First-principles data

| Compound | Symmetry | System | Theory | Remark | Defect formation enthalpy ΔH$_f$ [eV] |
|---|---|---|---|---|---|
| TiTaNb2Co12 | R3m | neutral Ti-on-Co antisite (next to 8 Co, 3 Nb and 1 Ti), 48-atom cell, from the pure elements | PBEsol | doubtful: the cells may differ in a second way, such as a distortion that only some of them made, so their differences needn't come from the stated change | 0.41 |
| ordered InP$_{0.5}$As$_{0.5}$ | Cc | neutral As on the P site (AsP) (site 2 of 2), 32-atom simulation cell, with respect to the elemental phases | HSE06 | doubtful: it includes the strain energy of another functional's geometry | -0.04 |
| Ba$_2$Se$_3$ | Cmc2$_1$ | neutral Se vacancy defect (VSe) (site 3 of 3), 30-atom supercell, Se-rich conditions | PBEsol | - | 0.58 |
| InGa$_6$Sb$_7$ | R3m | neutral Cu at an interstitial site (Cu$_{i}$), 42-atom simulation cell, with respect to the elemental phases | PET-OMAD-S+D3(BJ) (machine-learned potential) | - | 1.05 |
| Y$_6$RuI$_{10}$ | P$\bar{1}$ | neutral Y vacancy defect (VY) (site 2 of 3), 34-atom simulation cell, with respect to the elemental phases | PBEsol | doubtful: the cell isn't fully relaxed | 2.10 |
| Sc$_7$NiI$_{12}$ | R$\bar{3}$ | neutral interstitial Sc (Sc$_{i}$), 40-atom simulation cell, with respect to the elemental phases | HSE06 | doubtful: it includes the strain energy of another functional's geometry | 1.48 |
| Ca$_2$Ga$_2$Al$_5$ | P4/mmm | neutral Ga on the Al site (GaAl) (10-fold site), 36-atom simulation cell, with respect to the elemental phases | rev-vdW-DF2 | doubtful: it includes the strain energy of another functional's geometry | -0.07 |
| Ba$_2$LaYSe$_4$ | P2/m | neutral Y on the Ba site (YBa) (site 1 of 2), 32-atom simulation cell, with respect to the elemental phases | r2SCAN | - | 1.73 |
| CsKO | C2/m | neutral K on the Cs site (KCs), 36-atom simulation cell, with respect to the elemental phases | LDA | doubtful: it includes the strain energy of another functional's geometry | -0.01 |
| Be12Mo | I4/mmm | neutral Mo-on-Be antisite (12-fold site), 52-atom cell, Mo-rich | SevenNet-0 (machine-learned potential) | - | 0.43 |
| MgScPd$_4$Sn$_2$ | R$\bar{3}$m | neutral Mg on the Sc site (MgSc), 32-atom simulation cell, with respect to the elemental phases | GAM | doubtful: it includes the strain energy of another functional's geometry | 0.56 |
| Y3NiIn5 | P31m | neutral In vacancy (12-fold site), 27-atom cell, from the pure elements | HSE06 | doubtful: it includes the strain energy of another functional's geometry | 1.93 |